Computed values

Within DFT (r2SCAN), HfY4P5 (space group #139) is found to have an ε2 at 0.5 eV excluding the intraband (Drude) term of 2.4, an ε2 at 0.75 eV excluding the intraband (Drude) term of 1.4, an ε2 at 1 eV excluding the intraband (Drude) term of 1.8, an ε2 at 1.25 eV excluding the intraband (Drude) term of 4.8, an ε2 at 1.5 eV excluding the intraband (Drude) term of 8.0 and an ε2 at 2 eV excluding the intraband (Drude) term of 10.
YHf3 (space group P63/mmc) was studied in DFT (r2SCAN), where its volume-specific absorption cross-section σ_abs/V of a small sphere in H₂O (400–700 nm) equals 13 μm²/μm³ and its volume-specific absorption cross-section σ_abs/V of a small sphere in H₂O (700–1350 nm) equals 5.1 μm²/μm³.
MgCaLiSiN3 (space group #12) was studied in r2SCAN shifted to the HSE06 gap, where its principal index of refraction at λ = 589 nm with vibration direction 4° from c equals 2.07, its index of refraction at 589 nm approximately perpendicular to the bc-plane equals 2.10 and its nb(589 nm) equals 2.12.
CrTlBr2F (space group #123) was studied in r2SCAN+U+rVV10, where its λ_dip (reflectance) equals 520 nm and its reflectivity at the dip wavelength equals 11 %.